formula; space group; system; method; remark; quadrupole coupling eQVzz/h of ¹¹⁵In [MHz]; net spin on the atom (in its Voronoi cell) [electrons]
bixbyite In2O3; Ia-3, no. 206; Ga dopant on an In site paired with a Mg dopant on an In site, charge 0, spin 1/2, on the In site with 6 O at a mean 2.18 Å and the In site with 6 O at a mean 2.19 Å, about C1 symmetry, nucleus: In with 6 O at 2.13 to 2.29 Å, 4.7 Å from the atom with the most spin; r2SCAN on HSE06 geometries; a lower, rearranged state exists; -83.3; 0.001